Simulation summary

When an unsupported 6-cation-layer Hf0.5Zr0.5O2 (001) slab cleaved from the antipolar Pbca phase (Miller indices referred to a 10.0 × 5.2 × 5.1 Å cell, alternating Hf and Zr planes, under +1.5% biaxial strain, clean surfaces) is calculated with one-shot HSE06 on r2SCAN+rVV10 orbitals and geometries (remark: not checked against measurements; the k-mesh can miss a band edge), the χ (bulk CBM, two-surface average) is 3.38 eV.
We ran r2SCAN+rVV10 on a free-standing (100) film of 8 cation layers cut from tetragonal (P42/nmc) ZrO2 (indexed on a 3.6 × 3.6 × 5.2 Å cell, with 3 × (O replaced by NH) on each face per 37 Å² cell) (remark: not checked against measurements; it may have no barrier to the lower form; sensitive to the arrangement of H; only metastable; the k-mesh can miss a band edge) and found that its electron affinity from the bulk band edge for the surface with the higher vacuum level is 1.12 eV and its electron affinity χ of the lower-E_vac face, referenced to the bulk conduction band minimum is 1.03 eV.
When a free-standing (100) film of 6 cation layers cut from polar orthorhombic (Pca21) HfO2 (polar axis c, with 1 × (3 O replaced by 2 N) on each face per 25 Å² cell) is calculated with one-shot HSE06 on r2SCAN+rVV10 orbitals and geometries (remark: not checked against measurements; the k-mesh can miss a band edge), the χ (bulk CBM, two-surface average) is 2.37 eV.